Calculated properties

BaFe2(P2O7)2 (space group P-1)
functional: r²SCAN with spin–orbit coupling
orbital contribution to the Fe magnetic moment with spins oriented along [−0.02 1 0.37]: 0.013 μB
orbital contribution to the Fe magnetic moment with spins oriented along [−0.03 −0.48 1]: 0.013 μB

TlIrS₂O₈ (space group P3̄), 193Ir Mössbauer spectrum
functional: r²SCAN
quadrupole splitting ΔEQ of Ir: -0.63 mm/s
principal EFG component Vzz at the Ir site: -4.07 ×10²¹ V/m²
asymmetry parameter η of the Ir EFG tensor: 0.00

Zn₂CuPt₃Mg₃ (space group P6̄2m)
functional: r²SCAN
principal EFG component Vzz at the Pt site: -20.1 ×10²¹ V/m²
asymmetry parameter η of the Pt EFG tensor: 0.40

ScLaGe (space group I4/mmm), Vac(La)⁰ center, La-rich
functional: r²SCAN
remark: ends as Sc on La's site beside a vacancy of Sc
change in total magnetic moment: -3.1 μB

IrNiFe₂ (space group Cmmm)
functional: r²SCAN with spin–orbit coupling
orbital moment μL of Fe for spins parallel to the a axis: 0.067 μB

niobium oxytribromide (NbOBr₃) (space group P4̄2₁m)
functional: r²SCAN+rVV10 and r²SCAN
hole effective mass including the polaron correction: 6.7 mₑ

Ir₂AlBa₄O₁₀ (space group Cmc2₁)
functional: r²SCAN shifted to the HSE06 gap
α_dir(589 nm): 8.9 per μm

AuSb₂S₂ (space group P2₁/m)
functional: r²SCAN with spin–orbit coupling
remark: The undoped crystal's own electrons and holes change the coefficient by 10 μV/K or more up to 10²¹ per cm³ at 300 K, up to 10²¹ at 600 K and up to 10²¹ at 900 K, and the second set's often at heavier doping and lower temperature too. Those values hang on the overlap, and on giving electrons and holes the same relaxation time. r2SCAN can close a real gap. HSE06 gives these bands no gap
undoped Seebeck coefficient at 600 K in the density-of-states scattering model: 15 uV/K
undoped Seebeck coefficient at 900 K in the density-of-states scattering model: 15 uV/K

CuCsS₆ (space group P1̄), on the r2SCAN+rVV10 structure
functional: G₀W₀@HSE06
theoretical direct band gap: 2.70 eV
experiment: band gap 2.2 eV

rhombohedral GST124(0001) on a cubic aluminum phosphide (110) substrate
functional: r²SCAN+rVV10 with HSE06 band edges
remark: this method missed its lab check
CBO (GeSb₂Te₄ relative to AlP): -1.12 eV

IrRuSnO₆ (space group P4₂nm)
functional: r²SCAN
principal EFG component Vzz at the Ir site: -25.7 ×10²¹ V/m²
asymmetry parameter η of the Ir EFG tensor: 0.81
absolute value of the nuclear quadrupole coupling constant of iridium: 508 MHz
Ir NQR frequency ν_NQR (highest line): 280 MHz

AuNiHf (space group Cmcm), 197Au Mössbauer spectrum
functional: r²SCAN
quadrupole splitting ΔEQ of Au: -1.89 mm/s
principal EFG component Vzz at the Au site: -17.7 ×10²¹ V/m²
asymmetry parameter η of the Au EFG tensor: 0.23

BiPdTi₂ (space group P3̄m1)
functional: r²SCAN
antiferromagnetic-to-paramagnetic transition temperature: 140 K
mean-field ordering temperature: 314 K
Weiss constant θ: 298 K
spin wave (SW) bandwidth WSW: 294 meV

ZrHgTlF₇ (space group Cmcm)
functional: r²SCAN
principal EFG component Vzz at the Hg site: 15.1 ×10²¹ V/m²
asymmetry parameter η of the Hg EFG tensor: 0.51
absolute value of the nuclear quadrupole coupling constant of mercury: 142 MHz
Hg NQR frequency ν_NQR (highest line): 73.8 MHz

Zn₂Ir₄FeGe (space group P4/mmm)
functional: r²SCAN with spin–orbit coupling
Fe orbital moment for magnetization along the c axis: 0.088 μB
Ir orbital moment for magnetization along the c axis: 0.016 μB
Ge orbital moment for magnetization along the c axis: -0.002 μB
orbital moment μL of Fe for spins parallel to the a axis: 0.092 μB
orbital moment μL of Ge for spins parallel to the a axis: -0.001 μB

TaSe₄Cl₆ (space group P1̄)
functional: r²SCAN+rVV10
convex hull distance ΔE_hull: 36 meV atom⁻¹
cohesion energy: 3.40 eV atom⁻¹
calculated density: 3.87 g/cm^3
formation energy per atom including spin-orbit coupling: -0.939 eV atom⁻¹

Ru₂Ge₃ (space group Pbcn), electrons
functional: HSE
Seebeck coefficient (1e+18 cm⁻³ doping, 300 K): -647 uV/K
Seebeck coefficient (1e+19 cm⁻³ doping, 300 K): -449 uV/K
Seebeck coefficient (1e+20 cm⁻³ doping, 300 K): -255 uV/K
Seebeck coefficient (1e+21 cm⁻³ doping, 300 K): -92 uV/K

niobium(110)/single-layer bismuth selenide junction
functional: r²SCAN+rVV10 with HSE06 band edges
remark: the sheet didn't stay whole; this method failed a lab check: a barrier's change between two contacts, against spectra
Schottky barrier to the conduction band: -0.74 eV

HgCu₂GeTeSe₃ (space group Cm)
functional: r²SCAN+rVV10
principal EFG component Vzz at the Hg site: 7.79 ×10²¹ V/m²
asymmetry parameter η of the Hg EFG tensor: 0.83

monoclinic aluminum niobate, Nb(Al) center
functional: r²SCAN with HSE06 band edges
(+2/+1) CTL above the VBM: 3.51 eV
(+2/+1) CTL below the CBM: 1.16 eV
(+1/0) CTL above the VBM: 3.81 eV
donor ionization energy (+1/0): 0.87 eV
acceptor ionization energy (0/-1): 4.11 eV
(0/-1) CTL below the CBM: 0.56 eV

ilmenite-type ZnSnO3 (space group R-3), Cl on O's site, in the growth that favours it most
functional: r²SCAN with HSE06 band edges
remark: further charges may be stable
ΔHf (EF = E_VBM + Eg/2): 0.47 eV

Au₂Mg₅Ca (space group Immm)
functional: r²SCAN
principal EFG component Vzz at the Au site: -8.70 ×10²¹ V/m²
asymmetry parameter η of the Au EFG tensor: 0.42

GaAu₃Sr (space group P6₃/mmc)
functional: r²SCAN
principal EFG component Vzz at the Au site: -26.4 ×10²¹ V/m²
asymmetry parameter η of the Au EFG tensor: 0.24

IrNiCa₂N₂ (space group P4₂/mnm)
functional: r²SCAN
principal EFG component Vzz at the Ir site: -57.6 ×10²¹ V/m²
asymmetry parameter η of the Ir EFG tensor: 0.02